Si2SeS3 [I41/acd] by r2SCAN -> bulk modulus 14 GPa
PdHf31O64 [No. 35] by r2SCAN -> energy of formation -3.64 eV per atom
Ce2N [No. 166] by r2SCAN -> shear modulus 16 GPa, Young's modulus 42 GPa
CuGaHfS4 [No. 91], Cu-site Zn by derived from HSE06, and from a hydrogen-like model (on r²SCAN's band mass), and from the study of a defect (r²SCAN, against HSE06's band edges) -> formation energy of the ionised donor at the conduction-band bottom 0.39 eV
Fe4As5Te3 [No. 1] by r2SCAN -> volume 17.4 Å³ per atom
BaLa4Y3Sb3Te5 [P4/mmm] by r²SCAN+rVV10 -> net moment 0.00 μB per atom
Zn3AsTe2 [P63mc] by r²SCAN+rVV10 -> net moment 0.00 μB per atom
TaNbC2 [No. 141], (100) surface by r2SCAN -> work function 3.59 eV